{"compound": "Ga-Zn-O in the amorphous phase (Ga:Zn at. ratio 1:5)", "system": "Zn atom (bonded to 4 O; 2.71 Å from the defect) (the higher in coupling of 2 such) at an O vacancy (charge +2; the missing O was bonded to 1 Ga and 2 Zn; nearest metals Ga at 2.4 Å, Zn at 2.7 Å, Zn at 2.7 Å, Zn at 2.7 Å and Zn at 2.8 Å)", "method": "r²SCAN", "remark": "such values missed their lab check; a learned potential made the glass", "quadrupole coupling C_Q of ⁶⁷Zn [MHz]": 25.7, "field-gradient asymmetry η": 0.17}
{"compound": "amorphous HfO2 between Ti3AlC(001) electrodes", "system": "Ti atom (bonded to 1 N at 2.01 Å, 1 O at 2.01 Å, 1 C at 2.08 Å and 2 Al at 2.89 to 3.11 Å; bonded to the added N; in the electrode's outer plane) at interstitial N (0.3 Å outside the electrode's outer plane) in a stack", "method": "r²SCAN ΔSCF", "remark": "atoms' shifts narrowly missed their lab check; one small model of the interface; the stack's own moments are left out", "core-level Ti 2p binding-energy shift (relative to the same atom without the defect) [eV]": 0.25}
{"compound": "the aqueous oxidation of the Si-Sb bond of SiF3-SbH2 (a cluster model of antimony-doped silicon) by peracetic acid", "system": "3 further explicit waters, etchant at 1 mol/L, multistep oxidation", "method": "r²SCAN-D4/SMD//B3LYP-D4", "remark": "this method missed its lab check", "Gibbs energy of the reactant complex relative to the separated reactants (25 °C) [kJ/mol]": 28.6, "Gibbs energy of the first transition state relative to the separated reactants (Si-O forms and H transfer, 25 °C) [kJ/mol]": 32.4, "Gibbs energy of the intermediate relative to the separated reactants (adduct, 25 °C) [kJ/mol]": 12.8, "Gibbs energy of the second transition state relative to the separated reactants (Si-O forms, Sb-O forms, Si-Sb breaks, O-O breaks and H transfer, 25 °C) [kJ/mol]": 0.4, "Gibbs energy of the product complex relative to the separated reactants (25 °C) [kJ/mol]": -407.9}
{"compound": "WSi2", "space_group": "I4/mmm, tetragonal", "system": "interstitial iron (Fe_{i}) diffusion", "method": "optB86b-vdW on r²SCAN geometries", "remark": "not checked against measurements; a lower path may be missing", "migration barrier (along [001]) [eV]": 2.96, "migration barrier (in all three dimensions) [eV]": 3.24}
{"compound": "amorphous Al2O3 with 7.2 OH per nm²", "system": "surface Al atom (bonded to 5 O, and to O of the adsorbate; 2.0 Å below the adsorbate-free surface's top heavy atom) beside intact adsorbed Ti(OiPr)4, coverage 0.45 per nm²", "method": "r²SCAN+rVV10", "remark": "one small patch, and a learned potential made the glass; the surface is metastable, as it has a lower form; a bond of the surface opens", "shortest bond length Al-O [Å]": 1.86, "longest bond length Al-O [Å]": 2.04, "bond length Al-O (to the adsorbate) [Å]": 1.89}
{"compound": "additional C atom in a-Mo2C", "system": "mean of the model structures", "method": "r²SCAN", "remark": "not checked against measurements; a most stable site has a host atom moved to another place, and a lower one may have been missed; exchange with the host's own atoms wasn't searched, and may be easier; a learned potential made the glass", "zero-point correction to the activation energy of diffusion [eV]": -0.02}
{"compound": "initially clean GaAs(110) after adsorption of 26.6 O atoms per nm²", "system": "reaction O(g) → O(surface), simulation cell with a 1.35 nm² cross-section parallel to the surface", "method": "rev-vdW-DF2//r²SCAN+rVV10", "remark": "r2SCAN+rVV10 missed its lab check on metals; a rebuilt layer, which a real surface needn't reach", "mean reaction energy (from zero up to this coverage) [eV]": -5.44}
{"compound": "In-Zn-O in the amorphous phase (In:Zn at. ratio 1:1)", "system": "In atom (bonded to 6 O; 2.92 Å from the defect) at interstitial H (charge +1; as a hydroxyl; nearest metals Zn at 2.2 Å, In at 2.6 Å, In at 2.7 Å, In at 2.7 Å and In at 2.9 Å)", "method": "HSE06 on r²SCAN geometries", "remark": "such values missed their lab check, which had only other elements; a learned potential made the glass", "quadrupole coupling C_Q of ¹¹⁵In [MHz]": 195}
{"compound": "clean Mo(110)", "system": "C atom (bonded to 3 H and N; one of 6 alike) of intact adsorbed ZrCp(NMe2)3, θ = 0.89 nm⁻²", "method": "r²SCAN ΔSCF on r²SCAN+rVV10 geometries", "remark": "not checked against measurements", "core-level C 1s binding-energy shift (relative to C bonded to 3 H and N in gaseous ZrCp(NMe2)3, after adding the adsorbate-free surface's work function) [eV]": -0.50}
{"compound": "α-quartz SiO2", "system": "S_{O}-Ge_{Si}, charge +1, spin 1/2, about C1 symmetry, nucleus: Si with 3 O at 1.58 to 1.59 Å and 1 S at 2.18 Å, 2.18 Å from the atom with the most spin", "method": "HSE06", "net spin on the atom (in its Voronoi cell) [electrons]": -0.002, "net s spin on the atom (in its PAW sphere) [electrons]": -0.002, "net p spin on the atom (in its PAW sphere) [electrons]": -0.006, "net d spin on the atom (in its PAW sphere) [electrons]": -0.001}
{"compound": "polar orthorhombic (Pca21) ZrO2 with Y on 6.25% of the cation sites and V on 6.25% of the cation sites", "system": "stress-free, one quasi-random Zr28Y2V2O64 cell", "method": "HSE06", "remark": "not checked against measurements; the polar phase is strongly distorted", "mean optical permittivity": 4.70}
{"compound": "Ru at the Σ7(321)[-111] symmetric tilt GB in fcc Ir", "system": "substituted for Ir, areal solute concentration 3.62 atoms/nm²", "method": "r²SCAN + Landauer transport", "remark": "this method missed its lab check on pure metals' clean boundaries; the solute hardly binds there; the solute's site lies off the boundary plane; may not be converged", "specific resistance added to the clean boundary's [fΩ m²]": 0.064, "specific resistance [fΩ m²]": 0.819, "mean electron reflection probability [%]": 62.1, "Landauer conductance per area [×10¹⁵ S/m²]": 0.7588}
{"compound": "Mo–O bond cleavage in MoO2(OH)-OMoO2OH (a cluster model of MoO3) by HF2⁻ in aqueous solution", "system": "4 extra explicit H2O, [etchant] = 1 M, incoming ligand coordinates to the metal first", "method": "ωB97M-V/SMD//B3LYP-D4", "remark": "this method missed its lab check; includes the metal's uptake of water; the metal may hold too few waters; forms with a further bridge, which can be much lower, were left out", "electronic energy of the reactant complex relative to the separated reactants [kJ/mol]": -85.8, "electronic energy of the first transition state relative to the separated reactants (Mo-F forms) [kJ/mol]": -78.2, "electronic energy of the first intermediate relative to the separated reactants (with the bond whole and a new group other than water on the metal) [kJ/mol]": -119.1, "electronic energy of the second transition state relative to the separated reactants (Mo-F forms and H transfer) [kJ/mol]": -92.6, "electronic energy of the second intermediate relative to the separated reactants (with the bond whole and a new group other than water on the metal) [kJ/mol]": -130.2, "electronic energy of the third transition state relative to the separated reactants (H transfer) [kJ/mol]": -107.4}
{"compound": "Sn_3 cluster on 1L-MoTe2", "system": "most favorable stacked or standing-up configuration", "method": "r²SCAN+rVV10", "shortest Sn-Sn distance within the cluster [Å]": 2.73, "shortest distance to a surface Te atom [Å]": 3.07, "net Bader charge on the cluster [e]": 0.17, "net Hirshfeld spin moment on the cluster [μB]": 0.0, "adhesion energy against the free cluster frozen in this shape (positive if bound) [eV]": 1.20}
{"compound": "HfZrO4", "space_group": "Pc", "system": "Mn on Hf's site, polar orthorhombic phase, Hf and Zr in alternate (001) planes, charge 0, spin 3/2, about C1 symmetry, nucleus: O with 1 Mn at 1.85 Å and 2 Zr at 2.06 to 2.23 Å, 1.85 Å from the atom with the most spin", "method": "r²SCAN on HSE06 geometries", "remark": "in a test radical the isotropic part was over 25% off the all-electron value", "isotropic ¹⁷O hyperfine coupling a [MHz]": -2.76, "axial ¹⁷O hyperfine coupling b (A∥ = a + 2b) [MHz]": 4.09}
{"compound": "amorphous 2:3:1 indium-gallium-zinc oxide", "system": "O atom (bonded to 3 Ga; 3.62 Å from the defect) at an O vacancy holding one H (charge +1; as H on metal; the missing O was bonded to 1 In, 1 Ga and 1 Zn; nearest metals In at 1.7 Å, Zn at 2.1 Å, Ga at 2.4 Å, In at 3.2 Å and In at 3.4 Å)", "method": "HSE06 on r²SCAN geometries", "remark": "such values missed their lab check; a learned potential made the glass; includes a lasting rearrangement of the glass", "quadrupole coupling C_Q of ¹⁷O [MHz]": 6.22}
{"compound": "an O vacancy near the interface of Al2O3 on Si(001)", "system": "1.0 Å into the amorphous Al2O3 from interface 2, the lower (001) face of Si against Al2O3, at a site bonded to 2 Al + 1 Si, Fermi level at the VBM of Si, against O2 molecules", "method": "HSE06", "remark": "one site in one model; a nearby site is lower; a lower state of another sort isn't counted; not checked against measurements", "formation energy (charge 0) [eV]": 4.50}
{"compound": "N on O's site near the interface of amorphous SiO2 on amorphous InGaZnO4", "system": "0.8 Å into the amorphous InGaZnO4 from interface 1, at a site bonded to 1 Ga + 1 In + 1 Si", "method": "HISS", "remark": "one site in one model; the glass itself may hold the carrier; includes a wider rearrangement of the stack; not converged with the cell's size; an unsure charge correction; the same calculation in HSE06 missed its lab check", "transition level above valence band of amorphous InGaZnO4 (+5/-1) [eV]": 2.68}
{"compound": "Ni3Si", "space_group": "Pm-3m, cubic", "system": "Na dissolved, rich limits from the elemental reference phases or the onset of spontaneous vacancy formation, neglecting secondary compound phases", "method": "optB86b-vdW on r²SCAN geometries", "remark": "not checked against measurements", "equilibrium activation energy of diffusion as an interstitial, from its most stable site (Ni-rich) [eV]": 5.13, "equilibrium activation energy of diffusion as an interstitial, from its most stable site (Si-rich) [eV]": 4.95}
{"compound": "β-Si3N4(0001) surface with 6.0 NH2 groups and 6.0 NH groups per nm²", "system": "etch step (*N)2(*NH)Si(OCH3) + HCl(g) → (*N)2(*NH)SiCl + CH3OH(g) (HCl replacing OCH3), computational cell spanning 1.50 nm² in the surface plane", "method": "r²SCAN+rVV10", "remark": "this method missed its lab check on barriers; a higher saddle may lie on the way; a proton is already shared or passed in the adsorbed state; the saddle may be that of another motion", "activation barrier (from the adsorbed state) [eV]": 2.34}
{"compound": "clean Ta(110)", "system": "ordered monolayer of the carboxylic acid C7H5F9O2 (R-COOH → RCOO* + ½ H2, R = 1H,1H,2H,2H-perfluorohexyl), 2-molecule cell, 3.72 molecules/nm²", "method": "r²SCAN+rVV10 on rev-vdW-DF2 geometries", "remark": "this kind of calculation missed its lab check; such changes were mostly too negative; a carboxylate has bent over, and binds through its carbon too", "change in work function on coating [eV]": 0.48}
{"compound": "bare Ga2O3(010) in its β phase", "system": "ordered monolayer of the phosphonic acid C8H19O3P (R-PO(OH)2 → RPO3H* + H*, R = octyl, H* on a surface anion)", "method": "BEEF-vdW on rev-vdW-DF2 geometries", "remark": "this kind of calculation missed its lab check; at one density or more, protons moved, so the layer isn't quite the equation's product; at one density or more, includes a rearrangement of the surface", "packing density with the lowest energy per molecule (out of 1.46, 2.91 and 4.37) [molecules/nm²]": 1.46}
{"compound": "Cu diffusion along the coincidence interface of Ru(0001) with Ta-terminated WC-type TaN(0001)", "system": "16:13 lattice match, 13.9° rotation, strains of 2.2% and 2.2% in TaN", "method": "PBEsol", "remark": "the same calculation in r2SCAN missed its lab check; an idealized interface; metastable, as the host can rebuild around the defect", "segregation energy from its most stable site in bulk Ru (negative if bound) [eV]": -0.75}
{"compound": "hexagonal La2O3", "space_group": "P-3m1, trigonal", "system": "Ge_{La}, M_tot = 1 μ_B at q = 0, M_tot = 0 μ_B at q = -1, metastable state at q = 0", "method": "r²SCAN", "remark": "one charge is never the lowest (negative U); the host also self-traps holes; such values missed their lab check", "emission width at 0 K (hole capture at charge -1) [eV]": 0.46}
{"compound": "cubic diamond (C)", "system": "Sn_{C}-B_{C}, charge 0, spin 1/2, about C3v symmetry, nucleus: C with 4 C at 1.52 to 1.54 Å, 3.62 Å from the atom with the most spin, mean of 3 alike", "method": "HSE06", "principal ¹³C hyperfine value (smallest in size) [MHz]": 12.2, "principal ¹³C hyperfine value (middle in size) [MHz]": 12.4, "principal ¹³C hyperfine value (largest in size) [MHz]": 18.9, "core-polarization part of the isotropic ¹³C hyperfine coupling [MHz]": -1.82}
{"compound": "ordered Mg0.5Zn0.5O", "space_group": "Pmc2_1, orthorhombic", "system": "Si_{Zn}, ordered alloy, under the most favorable growth conditions for the defect, Δμ_Si = -3.1 eV and Δμ_Zn = 0 eV relative to the elemental phases", "method": "r²SCAN with HSE06 band edges", "remark": "the host itself is unstable; the chemical potentials are unsure; not checked against measurements", "formation energy with Fermi level at valence band top (charge +2) [eV]": -4.69, "formation energy with Fermi level in mid gap [eV]": -0.83}
{"compound": "Ge(100)-(2×1):F with one F per dimer atom", "system": "etch step (*Ge)GeF3 + HCl(g) → *GeH + GeClF3(g) (HCl breaking the last Ge-Ge back bond; once the site has reacted with 2 F2), computational cell spanning 1.28 nm² in the surface plane", "method": "r²SCAN+rVV10", "remark": "other bonds change too", "zero-point correction to the activation barrier (from the adsorbed state) [eV]": -0.09, "zero-point correction to the transition-state energy (relative to the separated reactants) [eV]": -0.04}
{"compound": "LaF3 (0001)", "system": "ligand transfer F* + Ga(NMe2)3 → NMe2* + GaF(NMe2)2, which hands NMe2 to a top La atom (originally bonded to 9 F), simulation cell with a 1.33 nm² cross-section parallel to the surface", "method": "r²SCAN+rVV10", "N-La distance at the transition state (a bond that the reaction forms) [Å]": 2.46, "Ga-F distance at the transition state (a bond that the reaction forms) [Å]": 1.90, "Ga-N distance at the transition state (a bond that the reaction breaks) [Å]": 3.04, "lower bound on the transition state's imaginary frequency [cm-1]": 69}
{"compound": "ScAl", "space_group": "Pm-3m", "system": "Sb migration by the vacancy mechanism, on Al's site, paired with a vacancy of Al", "method": "r²SCAN", "remark": "not checked against measurements; the whole cell distorts, so it may depend on the cell's size; an upper bound; activation energies built on it missed their lab check", "migration barrier (in all three dimensions) [eV]": 2.73, "top of the highest hop in which the guest moves (above the lowest guest-vacancy pair) [eV]": 2.17}
{"compound": "single Y atom adsorbed on monolayer 1T-SnS2", "method": "HSE06//r²SCAN+rVV10", "remark": "the same calculation in r2SCAN+rVV10 missed its lab check on barriers; the program warned about an electronic state; may depend on the cell and k-mesh", "hopping diffusion barrier in the easiest direction [eV]": 0.878}
{"compound": "Al2Au", "space_group": "Fm-3m, cubic", "system": "freestanding 0.21 nm thick membrane with (110) surface orientation, made, 1 monolayer, 300 K, transport along [1-10]", "method": "RPBE on rescaled r²SCAN geometries", "remark": "not checked against measurements", "ballistic conductance per width [G₀/nm]": 4.43, "ballistic conductance per cross-sectional area [×10¹⁵ S/m²]": 1.59, "ratio to the bulk's ballistic conductance per area": 2.28, "ratio to the bulk's conductivity (at the same constant relaxation time)": 1.75}
{"compound": "4H-SiC", "system": "Sc_{Si}-Mg_{Si}, 4H polytype, charge +1, spin 2, on the hexagonal site of Si and the quasi-cubic site of Si, about Cs symmetry, nucleus: Si with 4 C at 1.86 to 1.89 Å, 5.98 Å from the atom with the most spin, mean of 2 alike", "method": "PBEsol on HSE06 geometries", "remark": "the ground state is unsure; not a gapped ground state in this method", "net spin on the atom (in its Voronoi cell) [electrons]": 0.011}